| Formula | System | Functional | Remark | Result |
|---|---|---|---|---|
| elementary step OH* + * → H* + O* on Ru(0001) with 11.8 O/nm² pre-adsorbed | slab area 1.02 × 10⁻¹⁴ cm² per cell | rev-vdW-DF2 | not checked against measurements | reaction energy (each species adsorbed separately) 0.39 eV |
| step in which adsorbed Mo(C2H5)Cl3 and adsorbed H react to give adsorbed MoCl3 and adsorbed C2H6 on Mo(110) | - | optB88-vdW//rev-vdW-DF2 | this method puts whole depositions too far uphill; a bond is so stretched that an adsorbate may be little more than its pieces | reaction energy (each species adsorbed separately) 0.88 eV |
| the reaction CH4* → CH3* + H* on Ir(111) precovered with 7.8 CH per nm² | 1.03 nm² cell | RPBE//rev-vdW-DF2 | not checked against measurements | reaction energy (each species adsorbed separately) 0.89 eV |
| amorphous HfO2 with 6.7×10¹⁴ OH/cm² | reaction [CH3S]* + Hf(NMe2)4 → NMe2* + [CH3S]Hf(NMe2)3 (Hf(NMe2)4 = tetrakis(dimethylamido)hafnium) at a full inhibitor layer of methanethiol (bound by MeSH + OH* → CH3S* + H2O; 3.3 per nm²), 1.19 nm² of surface per supercell | ωB97M-V//r2SCAN+rVV10 | not checked against measurements; one patch of a glass that a learned potential made; the separated products may be too high | reaction energy (from the separated reactants to the separated products) -0.09 eV |
| the reaction TiH(N(CH3)2)2Cl* + H* → Ti(N(CH3)2)2Cl* + H2* on Al-terminated γ-TiAl(110) | - | optB88-vdW//rev-vdW-DF2 | this method puts whole depositions too far uphill | reaction energy (each species adsorbed separately) 0.97 eV |
| IrCl3* + SiH3* → IrCl2* + SiH3Cl* on the Si-terminated IrSi(011) surface (b < a < c) | - | r2SCAN+rVV10//rev-vdW-DF2 | this method puts whole depositions too far uphill; a bond is so stretched that an adsorbate may be little more than its pieces | reaction energy (each species adsorbed separately) 0.91 eV |
| otherwise H-covered Si(001)-2×1 with rebonded SB steps | reaction SiCl2(g) → SiCl2* (addition to dangling bonds; the Si atom bridges the two sites) at two neighbouring rebonded atoms at a step's foot (bare Si and bare Si), 4.73 nm² cell | ωB97M-V//r2SCAN+rVV10 | not checked against measurements | reaction energy (from the separated reactants to the product) -3.25 eV |
| Cl-terminated α-cristobalite SiO2(101) (4.9 Cl/nm²) | reaction HfCl4 → HfCl3* + Cl* (opening one of the surface's Si-O bonds), 1.63 nm² of surface per supercell | optB88-vdW//r2SCAN+rVV10 | not checked against measurements | reaction energy (from the separated reactants to the adsorbed products) 1.45 eV |
| CH3N(CH)CHCN(CH2)CH3* dissociation to CH3N(C)CHCN(CH2)CH3* + H* at the (0001) surface of cobalt | - | optB88-vdW//rev-vdW-DF2 | not checked against measurements | reaction energy (each species adsorbed separately) -0.35 eV |
| SiCl3_ads → SiCl2_ads + Cl_ads step on the Ru/Si-terminated surface of CsCl-type RuSi(110) | - | r2SCAN+rVV10//rev-vdW-DF2 | not checked against measurements | reaction energy (each species adsorbed separately) 0.47 eV |
| the reaction BBB* → B2* + B* on Rh(111) | - | RPBE//rev-vdW-DF2 | not checked against measurements | reaction energy (each species adsorbed separately) 0.13 eV |
| hydroxylated monoclinic ZrO2(-111), with 4.5 bridging OH per nm² | reaction O-[C3H9Si]* + Hf(NMe2)4 → O-Hf(NMe2)3* + [C3H9Si]NMe2 (Hf(NMe2)4 = tetrakis(dimethylamido)hafnium) at a full inhibitor layer of (dimethylamino)trimethylsilane (bound by SiMe3(NMe2) + H* → SiC3H9* + C2H7N; 3.0 per nm²), less one molecule per cell,, 1.33 nm² cell | HSE06-D3(BJ)//r2SCAN+rVV10 | not checked against measurements; the separated products may be too high | reaction energy (from the separated reactants to the separated products) -0.59 eV |